Calculated properties

Q: What does DD-r2SCANH give for neutral interstitial Al in LiAlSi<sub>2</sub>O<sub>6</sub> (space group #21) (supercell of 40 atoms)?
A: The calculated HOMO-LUMO gap is 3.775 eV, the total magnetic moment per cell is 1 μB and the largest atomic spin magnetic moment is 0.061 μB.

Q: What does GGA-PBEsol give for the (010) surface of BeHg5Te6 (space group Cm) (6.7 Å film)?
A: The valence band maximum below the vacuum level is 5.04 eV.

Task: estimate the GGA-PBEsol result for Pt substituting for Cu (next to 7 Cu, 4 Ga and 1 Ge) in Cu4GaGe (space group Imma) (12.5% Pt).
Answer: near-Fermi-level density of states (DOS, window half-width ≈ 0.4 eV) 0.265 states/eV per atom

Task: estimate the DD-r2SCANH result for the neutral Cd vacancy (site 2 of 2) in ordered Cd<sub>0.5</sub>Zn<sub>0.5</sub>S (space group #25) (supercell of 24 atoms) (remark: doubtful: the moment doesn't fit the electron count, so bands are partly filled on this k-mesh).
Answer: calculated widest gap in the density of states around E<sub>F</sub> 2.047 eV, calculated HOMO-LUMO gap 0.000 eV, total magnetic moment per cell 1.499 μB and largest atomic spin magnetic moment 0.441 μB

Task: estimate the GGA-PBEsol result for neutral antisite Mo on the Hf sublattice in HfZrMoIr (space group #216) (supercell of 32 atoms).
Answer: near-Fermi-level density of states (DOS, window half-width ≈ 0.4 eV) 0.697 states/eV per atom

Task: estimate the r2SCAN+SOC result for an In<sub>4</sub>GeS<sub>3</sub>(100) slab (space group #59) (11.1 Å thick layer).
Answer: calculated energy band gap 0.00 eV

Task: estimate the rVV10 result for PdZrMoSe<sub>6</sub> (space group #8).
Answer: near-Fermi-level density of states (DOS, window half-width ≈ 0.4 eV) 0.334 states/eV per atom

Q: What does PBEsol+DMFT give for a neutral Ca-on-Ba antisite in BaCaMnTe3 (space group Cmcm) (36-atom cell) (remark: not the ground state)?
A: The maximum long-time d-shell magnetic moment in the paramagnetic phase is 4.793 μB and the largest instantaneous d-shell magnetic moment is 4.816 μB.